Simulation summary

a 5-layer stack of WSe2 in AbA BcB CbC BaB AbA stacking (stacking listed bottom to top, anions in uppercase) was studied in r²SCAN+rVV10, where its lattice constant (fixed at the monolayer value) equals 3.303 Å.